Task: estimate the r2SCAN+DMFT at 600 K with a fixed double counting, paramagnetic, with an assumed rate for phonons result for VCo4Be3 (R-3m) (double counting: fixed, bands: r2scan, kelvin: 600) (remark: with mostly assumed scattering).
Answer: DMFT resistivity at 600 K 58.4 uOhm cm and paramagnetic-state thermoelectric power at 600 K from dynamical mean-field theory 9 μV/K

Q: What does r2SCAN+DMFT at 600 K with a fixed double counting, paramagnetic, with an assumed rate for phonons give for FeMoB (Pnma)?
A: The DMFT resistivity at 600 K is 93 uOhm cm.

Task: estimate the r2SCAN+DMFT at 600 K with a fixed double counting, paramagnetic, with an assumed rate for phonons result for Pt₃Co (Pm3̄m) (remark: with mostly assumed scattering).
Answer: DMFT resistivity at 600 K 28 uOhm cm

Task: estimate the r2SCAN+DMFT at 600 K with a fixed double counting, paramagnetic, with an assumed rate for phonons result for MnPd4 (I4/m) (remark: with mostly assumed scattering).
Answer: DMFT resistivity at 600 K 37 uOhm cm and S (DMFT, 600 K) -46.7 μV/K

Q: What does r2SCAN+DMFT at 600 K with a fixed double counting, paramagnetic, with an assumed rate for phonons give for Zn₂Fe (Cmcm)?
A: The DMFT resistivity at 600 K is 128 uOhm cm and the S (DMFT, 600 K) is -14.8 μV/K.

Task: estimate the r2SCAN+DMFT at 600 K with a fixed double counting, paramagnetic, with an assumed rate for phonons result for Co₅Mn₆Ge (Cmmm).
Answer: DMFT resistivity at 600 K 142 uOhm cm and paramagnetic-state thermoelectric power at 600 K from dynamical mean-field theory 3 μV/K

Task: estimate the r2SCAN+DMFT at 600 K with a fixed double counting, paramagnetic, with an assumed rate for phonons result for In₄Co₂Sc₃ (P6̄) (remark: with mostly assumed scattering).
Answer: DMFT resistivity at 600 K 107 uOhm cm and S (DMFT, 600 K) -22.3 μV/K

Task: estimate the r2SCAN+DMFT at 600 K with a fixed double counting, paramagnetic, with an assumed rate for phonons result for GaCrCo₂ Heusler alloy.
Answer: DMFT resistivity at 600 K 129 uOhm cm